formula & case & method & remark & result \\
\hline
dissociation of adsorbed HCOOH to adsorbed HCO and OH on the Ru(0001) surface with CO preadsorbed at a coverage of 5.9 nm⁻² & cell cross-section 1.02 nm^2 & r2SCAN+rVV10//rev-vdW-DF2 & the same calculation in rev-vdW-DF2 missed its lab check on clean surfaces' barriers & forward activation barrier from the adsorbed reactant 0.46 eV; ΔΔE_TS (covered − clean, each vs. gas phase) 0.06 eV \\
reaction Ir(EtCp)(cod)* → Ir(cod)* + (EtCp)* on Ir(211) precovered with 1.1 (EtCp) per nm² & 1.82 nm² cell, cod: 1,5-cyclooctadiene & rev-vdW-DF2 & this method missed its lab check on clean surfaces' barriers; the layer rearranges into a higher form than its reference, and a lower one may exist; an adsorbate's ring lies on the surface, and has nearly left its metal; the barrier may be far too high, as the path may not begin at the reactant's lowest pose; the search may have missed a lower arrangement of the layer; the path may rise further; only an estimate, as no saddle converged & forward activation barrier from the adsorbed reactant 3.20 eV \\